## atomic Cl adsorbed on Ni-terminated δ-Ni2Si(100) (axes b < a < c) precovered with 22.9 Ni per nm², surface cell area 1.05 nm²
rev-vdW-DF2 results
nearest surface Ni distance from adsorbate Cl: 2.20 Å